{"formula": "SiO2/4H-SiC (polar faces, model 4)", "case": "C dangling bond (backed by three Si) (charge 0; spin moment 1 μB; 0.9 Å into the 4H-SiC from the interface at the C face (000-1) of 4H-SiC; nearest its centre are C at 0.0 Å, Si at 1.9 Å and Si at 1.9 Å) in a stack", "xc": "PBEsol on HSE06 geometries", "remark": "atoms' shifts narrowly missed their lab check; one small model of the interface", "initial-state O 1s binding-energy shift caused by the defect (one atom 3.5 Å from the defect's centre) [eV]": -0.03, "initial-state Si 2p binding-energy shift caused by the defect (mean over 2 atoms 3.6 Å from the defect's centre) [eV]": 0.01}
{"formula": "ZrO2 in space group Pca2₁ (No. 29)", "case": "(111)-oriented film under 0% epitaxial (biaxial) strain, coherent polarization switching through the tetragonal phase", "xc": "r²SCAN+rVV10", "remark": "this method missed its lab check; real films switch at far lower fields", "intrinsic coercive field from the path's steepest slope (forward) [MV/cm]": 11.0, "intrinsic coercive field from the path's steepest slope (backward) [MV/cm]": 11.0}
{"formula": "gas-phase reaction Ti(GeH3)Cl3 → TiCl3 + GeH3", "xc": "a collision-limit estimate on ωB97M-V//PBE0-D3(BJ)", "remark": "not checked against measurements; unsure, as CCSD(T) disagrees", "log10 of an upper bound on the high-pressure rate constant in s⁻¹ (200 °C)": 2.7, "log10 of an upper bound on the high-pressure rate constant in s⁻¹ (300 °C)": 5.4, "log10 of an upper bound on the high-pressure rate constant in s⁻¹ (400 °C)": 7.2}
{"formula": "β-Ga2O3", "sg": "C2/m", "case": "interstitial Cu, in the lowest form on its migration path", "xc": "HSE06 hybrid DFT", "remark": "a rival form or path lies close; not checked against measurements", "relaxation volume (charge +2, Fermi level at the valence band top) [Å³]": 13.2, "relaxation volume (charge +2, Fermi level at the conduction band bottom) [Å³]": 28.0}
{"formula": "W", "sg": "No. 229", "case": "vacancy-trapped phosphorus, equilibrium vacancies, 1 bar PH3 + 1 bar H2, compound formation excluded", "xc": "RPBE on rescaled r²SCAN geometries", "remark": "not checked against measurements", "log10 of the solubility in P atoms per host atom (100 °C)": -17.1, "log10 of the solubility in P atoms per host atom (400 °C)": -8.7, "log10 of the solubility in P atoms per host atom (800 °C)": -4.6}
{"formula": "conversion of surface-bound cyclo[CCCH2CH2CHCHCHCH2] to cyclo[CCCH2CH2CCHCHCH2] by O adatoms, with OH* as co-product, on Rh(211)", "xc": "RPBE//rev-vdW-DF2", "activation barrier from the separately adsorbed reactants [eV]": 2.08}
{"formula": "AlN(0001), with NH2 on three in four of the top Al atoms and NH3 on the rest", "case": "reaction N-H* + Ru(dmbd)(CO)3 → N-Ru(CO)3(dmbd·H)* (Ru(dmbd)(CO)3 = tricarbonyl(2,3-dimethylbutadiene)ruthenium), 1.00 nm² cell, gas at 10 Pa", "xc": "transition-state theory on r²SCAN+rVV10", "remark": "this method missed its lab check on sticking probabilities; the polar slab has an unscreened field; with estimated vibrations", "log10 of the prefactor of the reaction from the adsorbed state in s⁻¹ (250 °C)": 14.2, "log10 of the rate constant of the reaction from the adsorbed state in s⁻¹ (250 °C)": -10.5}
{"formula": "Al at the symmetric Σ9 (221)[1-10] tilt GB in Mo (bcc)", "case": "substituted for Mo, areal solute concentration 1.12 atoms/nm²", "xc": "r²SCAN + Landauer transport", "remark": "this method missed its lab check on pure metals' clean boundaries; may not be converged", "specific resistance added to the clean boundary's [fΩ m²]": -0.030, "specific resistance [fΩ m²]": 0.863, "mean electron reflection probability [%]": 50.8, "Landauer conductance per area [×10¹⁵ S/m²]": 0.5886}
{"formula": "reaction Me-amd* → CH3CNCH3* + CH3N* on Al-terminated θ-CuAl2(001)", "case": "Me-amd: N,N'-dimethylacetamidinate", "xc": "RPBE//rev-vdW-DF2", "activation barrier from the adsorbed reactant [eV]": 0.72}
{"formula": "polar orthorhombic (Pca21) HfO2 with Si on 6.25% of the cation sites", "case": "(111) film at -1% biaxial strain, one quasi-random Hf30Si2O64 cell, uniform polarization reversal with the polar and spacer layers swapping roles", "xc": "r²SCAN+rVV10", "remark": "this method missed its lab check; another path to the same state is lower; real films switch at far lower fields", "intrinsic coercive field from the path's steepest slope (forward) [MV/cm]": 8.9, "intrinsic coercive field from the path's steepest slope (backward) [MV/cm]": 8.9}
{"formula": "Si", "sg": "No. 227", "case": "Ni interstitial at the (111) ISF, in the q = 0 charge state", "xc": "HSE06 on r²SCAN geometries (VASP)", "remark": "not checked against measurements", "segregation energy (on the lowest site in the fault, negative if bound) [eV]": -0.257}
{"formula": "the gas-phase dissociative electron attachment e⁻ + InMe2(NMe2) → InMe(NMe2)⁻ + CH3", "xc": "CCSD(T)//ωB97X-D3(BJ)", "remark": "not checked against measurements", "thermochemical threshold energy at 0 K [eV]": 1.08}
{"formula": "amorphous indium gallium zinc oxide with an atomic ratio of In:Ga:Zn = 10:1:1", "case": "In atom (bonded to 6 O; 2.96 Å from the defect) at interstitial H (charge +1; as a hydroxyl; nearest metals In at 2.6 Å, In at 2.6 Å, In at 3.0 Å, In at 3.1 Å and In at 3.2 Å)", "xc": "HSE06 on r²SCAN geometries", "remark": "such values missed their lab check, which had only other elements; a learned potential made the glass; includes a lasting rearrangement of the glass", "quadrupole coupling C_Q of ¹¹⁵In [MHz]": 232}
{"formula": "Tb-doped monoclinic ZrO2 (P21/c) with Tb on 6.25% of cation sites and charge-compensating vacancies on 1.56% of O sites", "case": "zero stress, one Zr30Tb2O63 special quasirandom structure (SQS)", "xc": "r²SCAN+rVV10", "monoclinic angle [degrees]": 99.1, "volume per cation site [Å³]": 35.59}
{"formula": "amorphous indium gallium zinc oxide with an atomic ratio of In:Ga:Zn = 5:1:3", "case": "O atom (bonded to 1 In, 1 Ga and 2 Zn at 1.84 to 2.12 Å), quenched structure 4, no defects", "xc": "r2SCAN meta-GGA", "remark": "such values missed their lab check; a learned potential made the glass", "quadrupole coupling C_Q of ¹⁷O [MHz]": -2.48, "field-gradient asymmetry η": 0.84}
{"formula": "Al3Ti", "sg": "No. 139", "case": "glide on (112) with slip vector 1/2[11-1], interplanar spacing 2.29 Å at the slip plane", "xc": "LDA on r²SCAN geometries", "remark": "not checked against measurements", "unstable stacking fault energy (relaxed only along the normal) [mJ/m²]": 1550}
{"formula": "the gas-phase dissociation Ru(CO)4(N2)⁺ → Ru(CO)3(N2)⁺ + CO", "xc": "ωB97M-V//ωB97X-D3(BJ)", "remark": "not checked against measurements; far from the other functionals", "dissociation energy at 0 K [eV]": 1.02}
{"formula": "gas-phase conversion of SiH2Cl2 to SiHCl2OCH(CH3)2 via protonolysis by CH3CH(CH3)OH with release of H2", "xc": "ωB97M-V//ωB97X-D3(BJ)", "Eckart tunneling factor at the highest transition state (100 °C)": 4.2, "Eckart tunneling factor at the highest transition state (200 °C)": 2.2, "Eckart tunneling factor at the highest transition state (300 °C)": 1.7, "Eckart tunneling factor at the highest transition state (400 °C)": 1.5}
{"formula": "a-InGaZnO4 at a low density of 5.53 g/cm³", "case": "Ga atom (bonded to 5 O; 3.69 Å from the defect) at interstitial H (charge -1; as a hydroxyl; nearest metals Zn at 2.3 Å, Zn at 2.4 Å, Ga at 3.0 Å, In at 3.0 Å and Zn at 3.0 Å)", "xc": "LAK on r²SCAN geometries", "remark": "such values missed their lab check; a learned potential made the glass; metals trap two of the electrons, and in HSE06 such forms are almost never as stable as charge +1; includes a lasting rearrangement of the glass", "quadrupole coupling C_Q of ⁷¹Ga [MHz]": -5.9}
{"formula": "B-substituted 3C-SiC (F-43m) at a doping level of 3.0×10²¹ atoms/cm³ (6.25% of C lattice positions)", "case": "periodic dopants in the neutral charge state, lattice vectors of the r2SCAN-relaxed undoped host, spin-orbit effects omitted", "xc": "LAK on r²SCAN geometries", "remark": "not checked against measurements", "shift on doping of the lowest level into which the conduction band edge splits [eV]": 0.111, "spectral weight of the lowest level into which the conduction band edge splits [%]": 67, "shift on doping of the second-lowest level into which the conduction band edge splits [eV]": 0.167, "spectral weight of the second-lowest level into which the conduction band edge splits [%]": 33}
{"formula": "Si–Si bond hydrolysis by liquid water at the (100)-like SiH2-Si edge site of the H-terminated Si10 cage cluster", "case": "pure water, 3 explicit water molecules added, direct reaction, no adduct formed", "xc": "LC-ωPBE-D3(BJ)/SMD//B3LYP-D4", "remark": "this method missed its lab check; no saddle was found, so a constrained structure stands in for it", "Gibbs energy of the first transition state relative to the separated reactants (Si-O forms, Si-Si breaks and 2 H transfers, 25 °C) [kJ/mol]": 144.1}
{"formula": "gas-phase dissociative electron attachment e⁻ + AlH3(PMe3) → AlH2(PMe3)⁻ + H", "xc": "B2GP-PLYP-D3(BJ)//ωB97X-D3(BJ)", "remark": "not checked against measurements", "thermochemical threshold energy at 0 K [eV]": 3.14}
{"formula": "sapphire (Al2O3)", "case": "W_i center, lowest-energy configuration for each charge state", "xc": "DD-r²SCAN", "remark": "the same atoms are lower as another defect; a doubtful state; not checked against measurements", "transition level above valence band (+4/+2) [eV]": 4.19, "pressure coefficient of the transition level's height above the valence band (+4/+2) [meV/GPa]": -13, "pressure coefficient of the transition level's depth below the conduction band (+4/+2) [meV/GPa]": 63}
{"formula": "an extra Na atom in densified amorphous SiO2", "case": "Fermi level at mid-gap", "xc": "r²SCAN+rVV10 on r²SCAN geometries", "remark": "not checked against measurements; the glass is a bond-switching model", "most stable charge state [e]": 1}